DFT results

1. monoclinic In2CuBa8 (010) (C2/m): r2SCAN+rVV10 surface energy 0.50 J/m²
2. ScGeTe4 (P-1): HSE06+D3 theoretical band gap 0.34 eV
3. Hg3Se2S (Cc): hybrid DFT (HSE06) net magnetic moment 0.00 μB per atom
4. trigonal AlCoFe (P3m1): DFT (r2SCAN) formation energy -0.29 eV per atom
5. orthorhombic Ni4Pr3Ge4 (Immm): DFT (r2SCAN) shear modulus 44 GPa, Young's modulus 116 GPa
6. hexagonal Sr3SbBO3 (P63/mmc), temperature: 300: hybrid DFT (HSE06) lattice thermal conductivity in its best direction at 300 K by the Boltzmann equation in HSE06 2.58 W/(m K), mean lattice thermal conductivity with one isotope of each element at 300 K by the Boltzmann equation in HSE06 2.63 W/(m K), share of the heat-carrying phonons' scattering that is by four-phonon collisions at 300 K by the Boltzmann equation in HSE06 8.5 %, free path beyond which half of the heat is carried at 300 K by the Boltzmann equation in HSE06 20.4 nm, lattice thermal conductivity along a at 300 K by the Boltzmann equation in HSE06 2.58 W/(m K), lattice thermal conductivity along b at 300 K by the Boltzmann equation in HSE06 2.58 W/(m K)
7. CuZn2GaTe4 (I-42m): hybrid DFT (HSE06) highest vibration at Γ, without the longitudinal shift, in HSE06 203 cm⁻¹, strength of the strongest infrared line in HSE06 336 km/mol per formula unit, strength per volume of all the infrared lines in HSE06 4.60 km/mol per Å³, share of the strongest infrared line in the strength of all, in HSE06 32 %
8. monoclinic BeCa2N2 (C2/m): DFT (r2SCAN) formation energy -1.11 eV per atom